Simulation summary

V4MnFe3 in P4/mmm by DFT (r2SCAN) → site-projected magnetic moment of Mn 2.93 μB
YCu$_3$Ti$_4$O$_{12}$ in No. 204 by r2SCAN+U → site-projected magnetic moment of Cu 0.49 μB, site-projected magnetic moment of O 0.05 μB
CrUO$_4$ in No. 60 by r2SCAN+U → site-projected magnetic moment of Cr 2.39 μB, site-projected magnetic moment of U 0.98 μB [expt.: ordered moment 2.4 μB (for Cr)]
TlMoCl$_6$ in No. 166 by r2SCAN+U+rVV10 → site-projected magnetic moment of Mo 0.79 μB